Task: estimate the DFT-PBEsol result for Ta3NbRu4 (Pmmm).
Answer: volume per atom 15.5 Å^3/atom

Q: What does DFT-r2SCAN give for SiO₂ (Cc) (under uniaxial strain of -1.5% in the [100] direction) (remark: doubtful)?
A: The reciprocal of the direction-averaged inverse hole effective mass is 2.161 mₑ.

Task: estimate the DFT-PBEsol result for In₃Al₃P₂Sb₄ (P3m1) (pressure: 0.5 GPa).
Answer: volume per atom 28.5 Å^3/atom

Task: estimate the DFT-PBEsol result for Ti₂NiAl₅ (P2) (pressure: 4 GPa).
Answer: volume per atom 14.5 Å^3/atom